DFT results

compound & symmetry & case & functional & remark & result \\
\hline
tetragonal Al$_{2}$AsN & P4/mmm & - & LDA (VWN) & - & near-Fermi-level density of states (DOS, window half-width ≈ 0.2 eV) 0.171 states/eV per atom; ⟨v$_{F}$⟩ 3.741 10⁵ m/s \\
tetragonal CoCuAl$_{3}$ & I4mm & - & CHGNet 0.3.0 (machine-learned potential) & - & atomic volume 13.2 Å³ per atom \\
CsKBr2 & P-3m1 & - & r2SCAN meta-GGA & without LO-TO splitting & highest Γ-point phonon frequency 126 cm-1 \\
rhombohedral ordered Hg$_{0.5}$Zn$_{0.5}$Se$_{0.5}$Te$_{0.5}$ & R3m & -3% equibiaxial strain in (10$\bar{1}$0), other strain components zero & DFT (PBEsol) & - & total energy per atom referenced to zero strain 20.45 meV/atom; mean biaxial stress (tension positive) -4.021 GPa \\